DFT results

| Crystal | Case | Functional | Remark | IR intensity per cell with the field normal to the surface [km/mol] |
|---|---|---|---|---|
| (101) surface of α-cristobalite SiO<sub>2</sub> with 4.9 Q³ silanols/nm² | band of the Hf-O stretch of OH bonded to Hf and Ta (mixed with the Ta-O stretch of OH bonded to Hf and Ta; one mode per cell) at the reacting site after the step Ta-O-H* + HfCl4 → Ta-O-HfCl3* + HCl (earlier: TaCl5 binds at O-H and loses Cl as HCl, then H2O replaces the grafted group's Cl with OH, releasing HCl (four times)), supercell cross-section 1.6 nm² | r2SCAN+rVV10 | not checked against measurements; the product may have lower forms | 3.5 |
| H-terminated Si(110) (apart from the reaction site) | band of the symmetric Si-H stretch of SiH3 bonded to Ge (one mode per cell) at the reacting site after the step Si2H6(g) → SiH3* + SiH3* (at two bonded surface atoms (bare Si and bare Ge)), supercell cross-section 1.3 nm² | rev-vdW-DF2 | not checked against measurements; the product may have lower forms | 38 |
| β-Si<sub>3</sub>N<sub>4</sub>(0001) with 6.0 NH<sub>2</sub>/nm² and 6.0 NH/nm² | band of the bend of CH bonded to two C and Ru (mixed with the C-C stretch of CH bonded to two C and Ru; the highest in wavenumber of 4 such; one mode per cell) at the reacting site after the step N-H* + Ru(EtCp)(dmpd) → N-Ru(EtCp)* + Hdmpd (dmpd = 2,4-dimethylpentadienyl), supercell cross-section 1.5 nm² | rev-vdW-DF2 | not checked against measurements; the product may have lower forms | 0.2 |
| Ru(0001) with no preadsorbed species | band of the symmetric Ru-N stretch of NH2 bonded to two Ru (2 modes per cell) at the reacting site after the step N2H4 → NH2* + NH2* (N2H4 dissociates at its N-N bond), supercell cross-section 1.0 nm² | rev-vdW-DF2 | not checked against measurements; the product may have lower forms | 0.9 |
| Ir(111) with no preadsorbed species | band of the bend of IrH bonded to 9 Ir (the lower in wavenumber of 2 such; one mode per cell) at the reacting site after the step GeH4 → GeH3* + H*, supercell cross-section 1.0 nm² | r2SCAN+rVV10 | not checked against measurements; the product may have lower forms | 0.0 |